Calculated properties

orthorhombic K3NO4(010) surface [No. 62]
functional: r²SCAN
specific surface energy: 0.52 J m-2

hexagonal Ti2HgN(0001) surface [No. 194]
functional: r²SCAN
specific surface energy: 1.82 J m-2

Cs2TlMoF6 [Fm-3m], (100) surface
functional: r²SCAN+U
specific surface energy: 0.28 J m-2

tetragonal AgZnInTe3(106) surface [No. 122]
functional: r²SCAN
specific surface energy: 0.32 J m-2

hexagonal Cu5In(10-12) surface [No. 189]
functional: r²SCAN
specific surface energy: 1.38 J m-2

monoclinic Ni3Pt2B2(11-2) surface [No. 12], no spin
functional: r²SCAN
specific surface energy: 1.89 J m-2

monoclinic Nd5AsS5(20-1) surface [No. 12]
functional: r²SCAN
specific surface energy: 0.60 J m-2

orthorhombic ErFe2Co2B(111) surface [No. 35]
functional: r²SCAN
specific surface energy: 2.36 J m-2